Simulation summary

According to r2SCAN+U, a randomly mixed alloy of Sr<sub>2</sub>V<sub>0.467</sub>Co<sub>0.533</sub>O<sub>4</sub> (space group I4/mmm) (remark: One of its two starts of the spins gave no result, and may have been far lower, so its energies are only upper limits) has a volume of 13 Å³ per atom.
At the HSE06 hybrid DFT level, the (V<sub>O</sub> + N<sub>O</sub>) complex in bixbyite yttrium oxide shows a transition level above valence band (+4/+2) of 1.44 eV, a transition level below conduction band (+4/+2) of 4.22 eV, a transition level above valence band (+2/+1) of 1.68 eV, a transition level below conduction band (+2/+1) of 3.98 eV, a transition level above valence band (+1/0) of 3.53 eV and a transition level below conduction band (+1/0) of 2.13 eV.
At the r2SCAN with HSE06 band edges level, the V<sub>Mg</sub> defect in antifluorite magnesium stannide (in the growth that favours it most) shows a formation energy with Fermi level at valence band top (charge 0) of 1.15 eV, a formation energy with Fermi level at valence band top (charge -1) of 1.16 eV and a formation energy with Fermi level at valence band top (charge -2) of 1.22 eV.
According to r2SCAN+rVV10 with HSE06 band edges, the H interstitial in stannite-type Cu2HgSnTe4 has a transition level above valence band (+1/0) of 0.38 eV and a transition level below conduction band (+1/0) of 0.01 eV.